Calculated properties

[ωB97X-D3(BJ)] exchange reaction ReF6(g) + BH3(g) → ReHF5(g) + BH2F(g): r(Re–F) of the reacting bond in the first reactant = 1.82 Å, first-reactant Mayer bond order for the Re–F bond that undergoes reaction = 1.07, net charge on the Re atom in reactant 1 by Hirshfeld partitioning = 0.92 e, reacting B-H bond distance in reactant 2 = 1.20 Å, Mayer bond index for the B-H bond that reacts in the second reactant = 0.98, Hirshfeld charge of the boron atom in the second reactant = 0.18 e
[ωB97X-D3(BJ)] precursor complex in the gas-phase ligand metathesis of ReF6 with AlH(CH3)2 giving ReHF5 and Al(CH3)2F, doublet: Re–F separation for the bond that undergoes scission in the reaction = 1.89 Å, Re–F Mayer BO (bond cleaved in the reaction) = 0.82, Al–H separation for the bond that undergoes scission in the reaction = 1.59 Å, Al–H Mayer BO (bond cleaved in the reaction) = 0.95, r_Re–H (bond formed during the reaction) = 4.70 Å, rhenium-hydrogen bond order from Mayer analysis for the bond that the reaction forms = 0.00